amorphous In-Ga-Zn oxide (In:Ga:Zn = 2:1:2), Zn atom (neighbours O at 1.89, 1.91 and 1.98 Å; nearest metal Ga at 2.88 Å; 1.9 Å from the defect) at an O vacancy (charge +1; the missing O was bonded to 1 In, 1 Ga and 1 Zn; nearest metals Ga at 1.7 Å, Zn at 1.9 Å, In at 2.1 Å, Zn at 3.3 Å and In at 3.4 Å); HSE06 on r2SCAN geometries (remark: not checked against measurements; a learned potential made the glass; the isotropic part lacks core polarization; this form is never the stable one in HSE06); ⁶⁷Zn isotropic hyperfine parameter A_iso 103 MHz; ⁶⁷Zn hyperfine coupling Axx (smallest-magnitude principal value) 92.0 MHz; ⁶⁷Zn HFC tensor principal value of intermediate magnitude 98.0 MHz; principal value of A(⁶⁷Zn) with the largest magnitude 120 MHz
a-In–Ga–Zn–O with cation ratio In:Ga:Zn = 1:3:6, Zn atom (neighbours O at 1.90, 2.13, 2.15 and 2.41 Å; nearest metal Ga at 2.72 Å; 1.62 Å from the defect) at an O vacancy (charge +1; the missing O was bonded to 1 Ga and 2 Zn; nearest metals Zn at 1.6 Å, Ga at 1.8 Å, Zn at 2.4 Å, Zn at 2.6 Å and Ga at 2.8 Å); LAK on r2SCAN geometries (remark: not checked against measurements; a learned potential made the glass; the isotropic part lacks core polarization; this form is never the stable one in HSE06); ⁶⁷Zn isotropic hyperfine parameter A_iso 191 MHz; ⁶⁷Zn hyperfine coupling Axx (smallest-magnitude principal value) 181 MHz; ⁶⁷Zn HFC tensor principal value of intermediate magnitude 185 MHz; principal value of A(⁶⁷Zn) with the largest magnitude 208 MHz